{"compound": "TaZrCN", "space_group": "R3̄m, rhombohedral", "method": "TPSS", "remark": "doubtful: it includes the strain energy of another functional's geometry", "heat of formation [eV per atom]": -1.18}
{"compound": "C₅H₁₂O₄", "space_group": "I4̄, tetragonal", "system": "at 2 GPa", "method": "rVV10", "computed band-gap energy [eV]": 4.97}
{"compound": "SeO₂ (selenium(IV) oxide)", "space_group": "Pmc2₁, orthorhombic", "system": "+2% biaxial strain in the (010) plane, other dimensions held", "method": "CHGNet 0.3.0+D3(BJ) (machine-learned potential)", "remark": "doubtful: it relaxed to a cell whose proportions differ from the given one's by over 8%", "energy difference ΔE with respect to the unstrained lattice [meV atom⁻¹]": 2.808, "mean biaxial stress (tension positive) [GPa]": 1.297}
{"compound": "ZrCoGe₂", "space_group": "P4/nmm, tetragonal", "method": "vdW-DF2", "density of states N(E) averaged over approximately EF ± 0.2 eV [states/eV per atom]": 0.613}
{"compound": "Ta4Pt5Pd", "space_group": "P4/mmm", "system": "+4.5% uniaxial strain along [100], other dimensions held", "method": "DFT-HSE06", "remark": "doubtful", "energy difference ΔE with respect to the unstrained lattice [meV atom⁻¹]": 39.85}
{"compound": "YRu₃AlSb", "space_group": "P6̄m2, hexagonal", "method": "PET-OMat-S (machine-learned potential)", "remark": "without LO-TO splitting", "highest optical phonon frequency at Γ [cm⁻¹]": 399}
{"compound": "Al2CO", "space_group": "R-3m", "method": "MACE-MPA-0 (machine-learned potential)", "min. optical phonon freq. at Γ (imag. as negative) [cm⁻¹]": 129.8}
{"compound": "hexagonal gadolinia", "system": "+1.5% biaxial strain in the (10-10) plane, other dimensions held", "method": "HSE06+BSE", "remark": "doubtful: the k-points may have missed a band edge, or a crossing of bands", "EX (lowest bright state) [eV]": 5.189, "n(589 nm) with excitonic effects": 2.086, "measured": "unstrained Gd2O3 (Ia-3): refractive index = 1.96 (single crystal, median index)"}
{"compound": "cinnabar (HgS)", "space_group": "P3221", "method": "rev-vdW-DF2", "electron band mass [m₀]": 0.76, "measured": "HgS (zinc blende, F-43m): electron mass = 0.05 m_e"}
{"compound": "YCuSi", "space_group": "P4/nmm", "method": "DFT-PBEsol", "density of states N(E) averaged over approximately EF ± 0.2 eV [states/eV per atom]": 0.387}
{"compound": "BaYLiTe3", "space_group": "P21/m", "method": "TASK", "computed band-gap energy [eV]": 1.99}
{"compound": "NaMg₂AlSeS₃", "space_group": "Cm, monoclinic", "system": "-1% biaxial strain in the (010) plane", "method": "DFT-HSE06", "maximum first-shell bond length around selenium [Å]": 2.810, "out-of-plane strain ε⊥ for the (010) orientation [%]": 1.111}
{"compound": "Sr₃NiNb₂O₉ (strontium nickel niobate)", "space_group": "P3̄m1, trigonal", "method": "DFT-r2SCAN", "heat of formation [eV per atom]": -3.01}
{"compound": "InGaB₄As₆", "space_group": "Cm, monoclinic", "system": "-3% uniaxial strain along [001]", "method": "DFT-HSE06", "a [Å]": 6.308, "b [Å]": 10.95, "length of lattice vector c [Å]": 6.132, "density [g/cm3]": 5.656, "mean nearest-neighbour distance [Å]": 2.136, "shortest As–neighbor distance in the first coordination shell [Å]": 2.064}
{"compound": "yavapaiite-type SrGeP₂O₈", "space_group": "C2/m, monoclinic", "method": "DFT-HSE06", "computed band-gap energy [eV]": 6.48}
{"compound": "InBN₂", "space_group": "P3̄m1, trigonal", "method": "DFT-HSE06", "computed band-gap energy [eV]": 0.00}